Calculated properties

otherwise clean InN(10-10) surface, reaction CH3* + H* → CH2* + H2(g) (elimination from an adsorbed fragment; the group's H leaves with the other site's H, and its C atom bonds to that site) at two bonded surface atoms (In-CH3 and N-H), 1.61 nm² cell by HSE06-D3(BJ)//r²SCAN+rVV10 (remark: not checked against measurements; other bonds change too) -> ΔE<sub>rxn</sub> (separated products) 2.37 eV, surface reaction energy excluding product desorption 2.26 eV, desorption energy of the volatile product 0.11 eV
reaction Ru(acac)2(CO)* → Ru(acac)(CO)* + acac* on Al/Ru-terminated RuAl(110), acac: acetylacetonate by harmonic transition-state theory on r²SCAN+rVV10//rev-vdW-DF2 (remark: the same calculation in rev-vdW-DF2 missed its lab check on barriers; the slab's lower magnetic state isn't used) -> log10 k<sub>fwd</sub> (s⁻¹) at 200 °C 9.2, log10 k<sub>fwd</sub> (s⁻¹) at 300 °C 9.9, log10 k<sub>fwd</sub> (s⁻¹) at 400 °C 10.3, base-10 logarithm of the per-site reverse rate constant in s⁻¹ at 300 °C and unit coverages 6.1
o-hafnium(IV) oxide [Pca2<sub>1</sub>, orthorhombic], Ta substituting for Hf (Ta<sub>Hf</sub>), charge 0, spin 1/2, about C1 symmetry, nucleus: O with 3 Hf at 2.03 to 2.14 Å, 3.47 Å from the atom with the most spin by r²SCAN on HSE06 geometries (remark: the electron may be partly the host's own; in a test radical the isotropic part was over 25% off the all-electron value) -> isotropic part of the ¹⁷O hyperfine tensor -7.63 MHz, ¹⁷O anisotropic HFCC A<sub>aniso</sub> (A∥ = A<sub>iso</sub> + 2A_aniso) -1.14 MHz
hafnium zirconate [Pc, monoclinic], N substituting for O (N<sub>O</sub>), on the O site with 2 Hf + 2 Zr neighbours at a mean 2.19 Å, net spin 1 μB at charge +4 and 0 μB at charge +3 by HSE06 (remark: it has rearranged away from the named sites; one charge is never the lowest (negative U)) -> configuration coordinate displacement ΔQ for the +4/+3 transition 3.08 amu^½ Å, maximum atomic displacement between charge states +4 and +3 0.17 angstrom
H interstitial in amorphous In-Sn-O (In:Sn = 1:1) by HSE06 (relaxed in HSE06) (remark: a learned potential made the glass; not checked against measurements; the RPA puts such levels lower in energy) -> RMS deviation of the transition level E(+1/-1) from its site average (only the hydride considered at q = -1) 0.18 eV
O-deficient site (V_O) with added N close to the a-HfO<sub>2</sub>/a-InGaZn<sub>4</sub>O<sub>7</sub> interface, 1.0 Å into the amorphous HfO2 from interface 1 by r2SCAN (remark: one site in one model; a metastable level in HSE06; a nearby site is lower; a lower state of another sort isn't counted; includes a wider rearrangement of the stack; the same calculation in HSE06 missed its lab check) -> (+4/+3) charge transition level above the VBM of amorphous InGaZn<sub>4</sub>O<sub>7</sub> 0.27 eV
aluminium nitride, Cr substituting for Al (Cr<sub>Al</sub>), charge +2, spin 1/2, about Cs symmetry, nucleus: N with 1 Cr at 1.81 Å and 3 Al at 1.97 to 1.98 Å, 1.81 Å from the atom with the most spin by PBEsol on HSE06 geometries -> isotropic part of the nitrogen-14 hyperfine tensor -3.26 MHz, ¹⁴N dipolar HFCC A<sub>dip</sub> (A∥ = A<sub>iso</sub> + 2A_dip) 2.43 MHz, ¹⁴N NQCC -0.81 MHz, local spin population from Voronoi analysis 0.011 electrons
Ta_Al at the Σ3 (111)[1-10] STGB in CsCl-type NiAl, substituting on the most open Al site, one solute atom per 0.57 nm² by r2SCAN (remark: not checked against measurements) -> segregation energy E<sub>seg</sub> (zero: solute substituting in bulk NiAl, negative: bound) -0.72 eV
transition state of the gas-phase protolysis SiF(CH3)2(N(CH3)2) + HF → SiF2(CH3)(N(CH3)2) + CH4, singlet path by ωB97X-D3(BJ) -> interatomic distance R(Si-C) of the cleaving bond 2.11 angstrom, Mayer bond index of the breaking Si···C bond 0.67, interatomic distance R(H-F) of the cleaving bond 1.21 angstrom, Mayer bond index of the breaking H···F bond 0.37, distance between the Si and F atoms of the bond being made 2.03 angstrom, MBO of the forming Si–F bond 0.47
initially bare GaAs(110), after adsorbing 22.2 F per nm², removal of one surface atom as AsF3(g), 1.35 nm² cell by r²SCAN+rVV10 (remark: not checked against measurements; a rebuilt layer, which a real surface needn't reach; an upper bound) -> ΔE<sub>removal</sub> at the most favorable site found, with any ligands drawn from the surface 2.64 eV
gaseous GeCl2(C2H4), name: dichloro(ethylene)germanium by binary-encounter-Bethe (BEB) theory on G0W0 levels//ωB97X-D3(BJ) (remark: not checked against measurements) -> 70 eV total electron ionisation (EI) cross-section 16.4 Å², 100 eV total electron ionisation (EI) cross-section 15.5 Å², 200 eV total electron ionisation (EI) cross-section 11.8 Å², 500 eV total electron ionisation (EI) cross-section 6.66 Å², 1000 eV total electron ionisation (EI) cross-section 3.97 Å²
α-quartz SiO2(0001) with 9.7 geminal silanols per nm², etch step (*O)2Si(OH)2 + HF(g) + NH3(g) → (*O)2SiF(OH) + H2O(g) + NH3(g) (HF replacing OH, with NH3 as the proton's relay), 1.44 nm² cell by rev-vdW-DF2//r²SCAN+rVV10 (remark: not checked against measurements) -> overall reaction energy, separated reactants to separated products -0.07 eV, reaction energy before product desorption, relative to the separated reactants -0.72 eV, energy required to desorb both product molecules into the gas phase 0.65 eV